{"formula": "rhombohedral Ga3In2N5", "sg": "R3m", "case": "indium-site tin (SnIn) (site 1 of 2), doped with 25% tin", "xc": "PBE+D3(BJ)", "remark": "doubtful", "net spin magnetisation per cell [Bohr magnetons]": 0.101, "max. atomic spin moment m_s [Bohr magnetons]": 0.032}
{"formula": "orthorhombic K2O2Pd", "sg": "Immm", "case": "(010) slab, thickness t = 7.9 Å", "xc": "r²SCAN", "E_vac − E_CBM [eV]": 1.89}